Computed values

Compound, Space group, Method, Remark, Formation energy per atom [eV/atom], observed
cubic Al2CuPd, Fm-3m, r2SCAN, -, -0.57, -
rhombohedral InRb2KCl6, R-3, r2SCAN+D3(BJ), doubtful: it includes the strain energy of another functional's geometry, -2.01, -
HfZrMoN3, P-6m2, r2SCAN+SOC, -, -1.24, -
monoclinic Mg2SrBa2As4, C2/m, rev-vdW-DF2, -, -1.02, -
tetragonal GaMg2, P4/nmm, MACE-MPA-0 (machine-learned potential), -, -0.09, "GaMg2 (P-62c): formation enthalpy -27.2 kJ/mol (derived from measured fusion and liquid mixing enthalpies, fusion and mixing calorimetry)"
trigonal TiCdSeO6, P312, PBEsol, -, -1.61, -
BaCoPtP2, I-4m2, HSE06, -, -0.86, -
tetragonal AuLa2LiO2Se2, P-4m2, TM, -, -2.24, -
tetragonal GdSF, P4/nmm, vdW-DF2, -, -3.28, -
monoclinic Na2H2S, C2/c, PBEsol, -, -0.62, -
orthorhombic BiAlO4, Cmmm, PBEsol, -, -1.71, -
trigonal CuGeBi, P3m1, r2SCAN, -, 0.25, -
MgZn7S8, P3m1, LDA, -, -0.95, -
tetragonal NbNO, I41md, RPA@r2SCAN, -, -1.68, -
orthorhombic SnC5Si2, Amm2, PBEsol, -, 1.01, -
RbCdYF6, P312, r2SCAN+D3(BJ)-ATM+SOC, -, -3.42, -
tetragonal AgScSr2F8, I4/mmm, PBEsol, -, -3.39, -
hexagonal Zn3LaMg2, P6/mmm, HSE06, doubtful: it includes the strain energy of another functional's geometry, -0.23, -
rhombohedral FeV3Ti2, R-3m, HSE06, -, 0.03, -
YLuAl2O6, R-3, SevenNet-l3i5 (machine-learned potential), -, -3.18, -
AgTaS3, Cmcm, PBEsol, -, -0.74, -
tetragonal TaRb2SI5, I4mm, rev-vdW-DF2, -, -1.31, -
rhombohedral Ga2CaP2O7, R32, MACE-MPA-0 (machine-learned potential), -, -2.15, -
triclinic HgAu2Cl3I, P1, r2SCAN, -, -0.41, -